First-principles data

chlorinated α-Al2O3(0001), with 5.1 terminal Cl and 5.1 bridging OH per nm², etch step *AlCl + *OH + HCl(g) → *AlCl-Cl + H2O(g) (HCl turning OH into H2O), 1.37 nm² slab cell; rev-vdW-DF2//r2SCAN+rVV10 (remark: not checked against measurements); adsorption energy before reaction (negative if bound): -0.17 eV; reaction energy (from the separated reactants to the separated products): 1.07 eV
amorphous InGaZnO4 (a-InGaZnO4), O atom (bonded to 1 In, 1 Ga and 2 Zn; 3.37 Å from the defect) at an O vacancy (charge 0; the missing O was bonded to 1 In, 1 Ga and 1 Zn; nearest metals In at 1.4 Å, Ga at 1.6 Å, Zn at 2.3 Å, Zn at 2.8 Å and Zn at 3.0 Å); HSE06 on r2SCAN geometries (remark: such values missed their lab check; a learned potential made the glass); quadrupole coupling C_Q of ¹⁷O: -1.48 MHz